Simulation summary

| crystal | case | functional | remark | log10 of an upper bound on the total one-step unimolecular decomposition rate in s⁻¹ (100 °C) | log10 of an upper bound on the total one-step unimolecular decomposition rate in s⁻¹ (200 °C) | log10 of an upper bound on the total one-step unimolecular decomposition rate in s⁻¹ (300 °C) | log10 of an upper bound on the total one-step unimolecular decomposition rate in s⁻¹ (400 °C) | temperature at which an upper bound on the total one-step unimolecular decomposition rate reaches 0.01 s⁻¹ [°C] |
|---|---|---|---|---|---|---|---|---|
| gaseous RhF5 | 10 Pa in 100 Pa of N2 | unimolecular rate theory on CCSD(T)//PBE0-D3(BJ) | the same calculation in ωB97M-V missed its lab check on main-group rates; a large T1 diagnostic | -3.3 | 0.0 | 2.0 | 3.3 | 135 |
| gaseous cyclo[C(CH2CH3)(SiCl3)CHCHCHCH] | 10 Pa partial pressure, N2 buffer gas at 100 Pa | unimolecular rate theory on PBE0-D3(BJ) | the same calculation in ωB97M-V missed its lab check on main-group rates; faster routes may be missing | -18.3 | -9.9 | -4.5 | -0.7 | 360 |
| gaseous CH3CH(CH3)NCCH2 | 10 Pa partial pressure, N2 buffer gas at 100 Pa | unimolecular rate theory on ωB97M-V//PBE0-D3(BJ) | this method missed its lab check on main-group rates; faster routes may be missing | -12.1 | -5.4 | -1.2 | 1.4 | 280 |
| gaseous cyclo[C(CH3)(SiI3)CHCHCHCH] | 10 Pa partial pressure, N2 buffer gas at 100 Pa | unimolecular rate theory on r2SCAN-D4//PBE0-D3(BJ) | the same calculation in ωB97M-V missed its lab check on main-group rates; faster routes may be missing | -10.8 | -4.1 | 0.2 | 3.1 | 245 |